Computed values

Task: estimate the mBEEF result for an Au_Ag center in InCd₂AgSe₄ (space group I4̄2m, No. 121) (1 in 4).
Answer: calculated widest gap near the Fermi level 0.599 eV and calculated gap between filled and empty levels 0.599 eV